DFT results

* Rh2Ir3 [I4/mmm]: DFT (r2SCAN) 450 nm reflectance 77 %, 550 nm reflectance 78 %, 633 nm reflectance 77 %, 650 nm reflectance 77 %
* FeNb2O6 [P21/c]: r²SCAN+U ΔE_hull 49 meV per atom, density 5.04 g cm⁻³
* Cu2O4Sb2ScSe2 [I4/mmm]: r²SCAN+rVV10 ε′(633 nm) 11, ε2 at 633 nm 3.5
* ScPd5Se [P4/mmm]: DFT (r2SCAN) unscreened free-carrier plasma energy ħω_p 2.96 eV, lowest principal unscreened plasma frequency 2.82 eV, plasmonic quality factor −ε1/ε2 at 633 nm 0.06, solar absorptance at zero transmittance 44 %, daylight transmittance of a 10 nm film 23 %, spectral width of the hyperbolic regime 0.00 eV